First-principles data

LiScIn2 (space group P4/mmm) was studied in DFT (PBEsol), where its mean atomic volume equals 19.9 A^3/atom.

CrLuB₄ (space group Cmmm, orthorhombic) (spin polarisation off) was studied in r2SCAN meta-GGA, where its mean atomic volume equals 9.3 A^3/atom.